According to rev-vdW-DF2//r²SCAN+rVV10, the reaction Al* + 3 F* + 3 SiBr4(g) → Al vacancy + AlBr3(g) + 3 SiFBr3(g) at a top Al atom (originally bonded to 5 F) on a-AlF₃ (cell area 1.39 nm²) (remark: r2SCAN+rVV10 missed its lab check on which materials etch; one site of one small amorphous model) has an overall reaction energy per atom removed of 2.98 eV.

At the rev-vdW-DF2//r²SCAN+rVV10 level, the reaction Hf* + 4 F* + HCOOH(g) → Hf vacancy + HfF3(HCOO)(g) + HF(g) at a top Hf atom (originally bonded to 6 F) on a-HfF₄ (cell area 1.39 nm²) (remark: r2SCAN+rVV10 missed its lab check on which materials etch; one site of one small amorphous model) shows an overall reaction energy per atom removed of 2.48 eV.

At the HSE06-D3(BJ)//r²SCAN+rVV10 level, the reaction Al* + 3 HCOOH(g) → Al vacancy holding 3 H + Al(HCOO)3(g) at a top Al atom (originally bonded to 3 O) on clean (0001) facet of α-Al₂O₃ (cell area 1.37 nm²) (remark: r2SCAN+rVV10 missed its lab check on which materials etch) shows an overall reaction energy per atom removed of -1.80 eV.

According to r²SCAN+rVV10, the reaction Zr* + 4 F* + 2 H(Me2amd)(g) → Zr vacancy + ZrF2(Me2amd)2(g) + 2 HF(g) (Me2amd = N,N'-dimethylacetamidinate) at a top Zr atom (originally bonded to 6 F) on β-ZrF₄ (100) surface (cell area 1.54 nm²) (remark: this method missed its lab check on which materials etch) has an overall reaction energy per atom removed of 4.28 eV.

At the RPBE//r²SCAN+rVV10 level, the etch reaction NiCl2(s) + NH3(g) → NiCl(NH2)(g) + HCl(g) of NiCl₂ bulk (space group R-3m) (remark: only r2SCAN+rVV10 has a lab check's verdict) shows an overall reaction energy per atom removed of 1.80 eV.

At the r²SCAN+rVV10 level, the reaction Hf* + 4 F* + 2 HI(g) → Hf vacancy + HfF2I2(g) + 2 HF(g) at a top Hf atom (originally bonded to 5 F and 1 O) on non-crystalline HfO₂ with 6.7 F atoms per square nanometre (cell area 1.19 nm²) (remark: this method missed its lab check on which materials etch; one patch of a glass that a learned potential made; the surface is metastable, as it has a lower form) shows an overall reaction energy per atom removed of 4.95 eV.